DFT (PBEsol) predicts that AuInS₂ in P4₂/m has a calculated electronic band gap of 2.7 eV.

HISS+SOC predicts that HfO2 in Pmn21 (+1.12% shear strain between [100] and [010]) has a calculated electronic band gap of 6.3 eV. Measurements on unstrained HfO2 (phase not stated) find a band gap of 5.65 eV (300 K).

hybrid DFT (HSE06) predicts that BaIn3Bi in Fmm2 has a calculated electronic band gap of 0.0 eV.

r2SCANh predicts that β-magnesium silicide (-1.2% uniaxial strain along [001]) has a calculated electronic band gap of 0.7 eV. Measurements on unstrained Mg2Si (antifluorite, Fm-3m) find a band gap of 0.77 eV (0 K, indirect).

vdW-DF-cx gives Ni₃InSn₂ in P6/mmm (+3% biaxial strain in the (0001) plane, other dimensions held) a calculated electronic band gap of 0.0 eV.

RS-DDH gives AgGaSiSe₄ in I4̄ (on the lattice of AgInSiSe4) a calculated electronic band gap of 2.5 eV. When unstrained AgGaSiSe4 (orthorhombic) is measured, the band gap is 2.42 eV (100 K).

HISS+SOC gives ZnPb₂Se₃ in P3̄m1 (remark: doubtful: the gap is so narrow that the bands may be crossed or inverted) a calculated electronic band gap of 0.1 eV.

hybrid DFT (HSE06) gives Au₂Ni₄In₂BC in I4/mmm a calculated electronic band gap of 0.0 eV.